Calculated properties

Crystal & Symmetry & Functional & Result \\
\hline
Ga3TlK2F12 & R-3m, rhombohedral & r²SCAN & m_e* in the ab plane 0.97 m0; c-axis electron effective mass 21 m0 \\
K2Ac2RhO7 & R-3c & r²SCAN & m_e* in the ab plane 3.5 m0; c-axis electron effective mass 20 m0 \\
MgV2P2O8 & C2/c, monoclinic & r²SCAN+U & electron effective mass along the b axis 0.57 m0; m_e* at 10° from [101] 3.1 m0; m_e* at 6° from [10−1] 5.4 m0 \\
Cs5H3I2 & C2/m, monoclinic & r²SCAN+rVV10 & electron effective mass along the b axis 0.68 m0; m_e* at 3° from c 0.80 m0; effective mass of electrons at an angle of 3° to the normal of the (100) plane 2.3 m0 \\
SnFeLaSrO6 & Pc, monoclinic & r²SCAN+U & electron effective mass at 14° from the normal to the ab plane 49 m0 \\
GaFeCs2S4 & C2, monoclinic & r²SCAN+rVV10 & m_e* at 14° from [10−1] 15 m0; electron effective mass along the b axis 46 m0 \\
Ta7YO19 & P-6c2, hexagonal & r²SCAN & m_e* in the ab plane 6.4 m0; c-axis electron effective mass 1.5 m0 \\
OsCa2N4 & P2_1, monoclinic & r²SCAN & electron effective mass along the b axis 0.68 m0; m_e* at 13° from c 0.85 m0; effective mass of electrons at an angle of 13° to the normal of the (100) plane 1.9 m0 \\
MgCaAsBr & R-3m, rhombohedral & r²SCAN+rVV10 & m_e* in the ab plane 0.33 m0; c-axis electron effective mass 1.9 m0 \\
Cd2(SeO3)F2 & Pnma & r²SCAN & electron effective mass along the b axis 1.3 m0; c-axis electron effective mass 1.4 m0; a-axis electron effective mass 1.4 m0 \\
CsLiSiP2 & C2/m & r²SCAN+rVV10 & electron effective mass along the b axis 0.12 m0; electron effective mass at 5° from the normal to the ab plane 3.1 m0; electron mass 5° off the a-axis 7.8 m0 \\
CdCaTl2Cl6 & P4mm, tetragonal & r²SCAN+rVV10 & m_e* in the ab plane 0.59 m0; c-axis electron effective mass 0.44 m0 \\
PaCuKS3 & Cmcm, orthorhombic & r²SCAN & a-axis electron effective mass 3.1 m0; c-axis electron effective mass 9.0 m0; electron effective mass along the b axis 14 m0 \\
ZrNp3Rb3S8 & R-3m, rhombohedral & r²SCAN+rVV10 & m_e* in the ab plane 0.33 m0; c-axis electron effective mass 1.4 m0 \\
NiCr3(OH)6Cl2 & R-3m & r²SCAN+U & m_e* in the ab plane 6.9 m0; c-axis electron effective mass 5.3 m0 \\
NpGeI6 & C2/m, monoclinic & r²SCAN+rVV10 & m_e* at 12° from [10−1] 1.5 m0; m_e* at 12° from [101] 6.0 m0; electron effective mass along the b axis 31 m0 \\
Ca4NF5 & Immm, orthorhombic & r²SCAN & a-axis electron effective mass 0.51 m0; electron effective mass along the b axis 0.60 m0; c-axis electron effective mass 0.61 m0 \\
Ti2CaO4 & I4_1/a, tetragonal & r²SCAN+U & m_e* in the ab plane 1.9 m0; c-axis electron effective mass 5.6 m0 \\
CrMg5Se6 & C2/m, monoclinic & r²SCAN & electron effective mass along the b axis 2.5 m0; m_e* along [101] 3.4 m0; m_e* along [10−1] 7.4 m0 \\
YLi2Cl5 & Cmcm, orthorhombic & r²SCAN+rVV10 & a-axis electron effective mass 0.78 m0; electron effective mass along the b axis 4.2 m0 \\
OsY2LiO6 & P2_1/c, monoclinic & r²SCAN & m_e* at 25° from [101] 3.0 m0; electron effective mass along the b axis 5.0 m0; m_e* at 10° from [10−1] 7.1 m0 \\
Ca3K3IO8 & R-3m, rhombohedral & r²SCAN & m_e* in the ab plane 0.54 m0; c-axis electron effective mass 0.64 m0 \\
Ni15O16 & R-3m, rhombohedral & r²SCAN+U & m_e* in the ab plane 2.8 m0; c-axis electron effective mass 6.1 m0 \\
ULa3Rb3S8 & R-3m, rhombohedral & r²SCAN+rVV10 & m_e* in the ab plane 2.0 m0 \\
Sr3ScRhO6 & R-3c & r²SCAN & m_e* in the ab plane 7.7 m0; c-axis electron effective mass 4.2 m0 \\
Mo2GdFrO8 & P2/c, monoclinic & r²SCAN+U & electron effective mass along the b axis 2.2 m0; c-axis electron effective mass 2.4 m0; electron effective mass perpendicular to the bc plane 36 m0 \\
C18H26N6O10 & P-1, triclinic & r²SCAN+rVV10 & electron effective mass at 2° from the b axis 1.9 m0; effective mass of electrons at an angle of 4° to the normal of the (100) plane 3.2 m0 \\
Li4Dy3ScS8 & R-3m & r²SCAN & m_e* in the ab plane 0.56 m0; c-axis electron effective mass 0.85 m0 \\
MoAcO4 & I4_1/a, tetragonal & r²SCAN+U & m_e* in the ab plane 4.4 m0; c-axis electron effective mass 7.2 m0 \\
Ce2PuSb2N2 & C2/m & r²SCAN & electron effective mass along the b axis 5.4 m0; m_e* at 16° from c 8.6 m0; effective mass of electrons at an angle of 16° to the normal of the (100) plane 27 m0 \\
PdBa6Se5 & C2/m, monoclinic & r²SCAN+rVV10 & m_e* at 4° from [10−1] 1.2 m0; m_e* at 4° from [101] 1.4 m0; electron effective mass along the b axis 3.2 m0 \\
C7H12AlBCl6N2 & P2_1, monoclinic & r²SCAN+rVV10 & electron effective mass along the b axis 20 m0; a-axis electron effective mass 39 m0 \\